rev-vdW-DF2 run on dissociation of adsorbed RhH(PF3)2 into adsorbed Rh(PF3)2 and an adsorbed H atom on Si-terminated MnP-type RhSi(011) (axes b < a < c) finished: dTS(Rh-H), breaking bond = 2.26 Å, rigid-slab imaginary frequency at the first-order saddle point, given as a positive number = 434 cm⁻¹, net Bader charge of the adsorbate at the transition state = -0.46 e, zero-point vibrational energy correction to the forward reaction barrier = -0.06 eV
transition-state theory on r2SCAN+rVV10 (no better than guessing on published processes) run on bare Ru(0001) versus methylated amorphous SiO2 (a model of SiOCH), with 2.8 Si-CH3 and 1.4 OH per nm², initial uptake of tricarbonyl(trimethylenemethane)ruthenium after the inhibitor trimethylamine (100 Pa; a full layer wherever it stays), p_precursor = 10 Pa (remark: this method missed its lab check on sticking probabilities; first steps on ideal surfaces, not a film's selectivity; one patch of a glass that a learned potential made; the slab may have a lower form; this approach missed its lab check on selectivity; uptake on Ru(0001) is rough; uptake on SiOCH may be too low) finished: log10 of the uptake rate ratio of Ru(0001) to SiOCH at 150 °C = 0.0
ωB97M-V//ωB97X-D3(BJ) run on the gas-phase dissociation AlClBr2⁺ → AlBr2 + Cl⁺ (remark: not checked against measurements) finished: dissociation energy D_0 = 7.40 eV
harmonic transition-state theory on optB88-vdW//rev-vdW-DF2 run on MoOCl4 + Zn → MoOCl3 + ZnCl reaction with all species adsorbed on Mo(110) (remark: the same calculation in rev-vdW-DF2 missed its lab check on barriers; only an estimate, as no saddle converged) finished: log₁₀(k1/s⁻¹), forward step, per site with θ = 1 for each adsorbed reactant, T = 200 °C = 11.4, log₁₀(k1/s⁻¹), forward step, per site with θ = 1 for each adsorbed reactant, T = 300 °C = 11.6, log₁₀(k1/s⁻¹), forward step, per site with θ = 1 for each adsorbed reactant, T = 400 °C = 11.7, common logarithm of the rate constant of the back reaction in s⁻¹ per site, at 300 °C and unit coverages = 7.3
optB88-vdW//r2SCAN+rVV10 run on bare TiN(100) slab, reaction [C5H7O2]* + HfCl4 → Cl* + [C5H7O2]HfCl3* at a full inhibitor layer of acetylacetone (enol) (bound by Hacac → C5H7O2* + ½ H2; 3.4 per nm²), surface cell area 1.78 nm² (remark: not checked against measurements; other bonds change too) finished: reaction energy from the separated reactants to the adsorbed products = 0.00 eV
RPBE//rev-vdW-DF2 run on C6H6 adsorbed on Si-terminated C54-TiSi2(111) precovered with 18.4 Si per nm², 1.36 nm² cell (remark: the same calculation in rev-vdW-DF2 missed its lab check on clean surfaces; the surface itself rearranges; the layer rearranges into a lower form than its reference; an adsorbed state may be short-lived; the layer is metastable; it binds differently on the clean surface) finished: shift in adsorption energy vs. the clean surface (positive if weaker) = 0.19 eV
ωB97M-V//ωB97X-D3(BJ) run on Cl⁺ fragment ion production via e⁻ + WCl3Br2 → WCl2Br2 + Cl⁺ + 2e⁻ in the gas phase (remark: not checked against measurements) finished: thermochemical threshold at 0 K = 15.58 eV
rev-vdW-DF2 run on reaction CuO(iPr-amd)* → Cu(iPr-amd)* + O* on Cu(111), iPr-amd: N,N'-diisopropylacetamidinate (remark: this method missed its lab check; the saddle has no imaginary mode on a rigid slab) finished: transition-state energy relative to the adsorbed reactant = 0.74 eV
rev-vdW-DF2//r2SCAN+rVV10 run on TiCl4/Cl-covered GaN(0001), 3 Cl per 4 top Ga, molecular adsorbate, areal density 0.95 nm⁻² (remark: not checked against measurements; the slab has an unscreened polarization field) finished: adsorption energy (negative if bound) = -0.32 eV
HSE06 hybrid DFT run on Si, substitutional In atom (InSi), most stable configuration of each charge state finished: triply degenerate eigenvalue of the elastic dipole tensor (q = -1, EF = Ev, > 0 for dilatation of the crystal) = 7.1 eV
HSE06 on r2SCAN geometries run on underdense amorphous InGaZnO4 of density 5.24 g/cm³, O atom (bonded to 3 In and 1 Ga; 2.50 Å from the defect) at interstitial H (charge -1; as H on metal; nearest metals Ga at 1.6 Å, Zn at 2.4 Å, Zn at 2.4 Å, Zn at 2.8 Å and In at 3.0 Å) (remark: such values missed their lab check; a learned potential made the glass; usually not the lowest form at this charge) finished: ¹⁷O quadrupole coupling C_Q (eQV_zz/h) = -1.57 MHz
PBEsol + Boltzmann transport with a constant relaxation time run on AuBe5-type ZrCu5, cell and coordinates from the r²SCAN meta-GGA (remark: the same calculation in r2SCAN missed its lab check on Hall coefficients for a constant mean free path; the mean Hall coefficient's sign depends on the scattering that is assumed) finished: ordinary RH at 295 K (low-field limit, negative if electron-like) = -0.342 ×10⁻¹⁰ m³/C